Computed values

| Formula | Symmetry | System | Method | Remark | Work function [eV] |
|---|---|---|---|---|---|
| Co2AgSn4 | R-3m | (10-11) surface, 3.6 Å film | r²SCAN+rVV10 | - | 4.37 |
| Ca1 Cu2 Ga1 Ge1 | Imm2, #44 | (1 0 0) surface, 12.0 Å slab | r2SCAN | - | 3.49 |
| TlFeSe2 | C2/m | (100) surface, 15.4 Å film | LDA | not the ground state; doubtful | 4.22 |
| Au1 Ga2 La1 Pt1 | P4/nmm, #129 | (1 1 0) surface, 4.4 Å slab | WC | - | 3.08 |
| Cu4 Y1 Zn2 | I4/mmm, #139 | (1 0 1) surface, 11.6 Å slab | vdW-DF3-opt1 | - | 4.77 |
| Ag1 Rh2 Sr6 | P3̄1m, #162 | (112̄0) surface, 7.4 Å slab | PBEsol | - | 2.56 |
| Co4 Ni1 Pt4 | I4/mmm, #139 | (1 1 0) surface, 11.2 Å slab | GAM | - | 4.81 |
| AuNi3Sn3 | Cm | (010) surface, 6.0 Å film | EV93 | - | 3.96 |